Calculated properties

Formula & System & Functional & Remark & Result \\
\hline
amorphous 83HfO2–17Ta2O5 (mol%) & - & r²SCAN+rVV10 & a learned potential made the glass; this method failed its lab check; its conductivities tend to be low & κ_AF(600 K) 0.984 W/m·K \\
a-Si40N40O20 & nitrogen-site hydrogen & HSE06 & this method missed its lab check in oxides; a learned potential made the glass; only 3 of 6 sites gave a value & σ[ε_vert(0→+1) − E_VBM] over sites 0.73 eV \\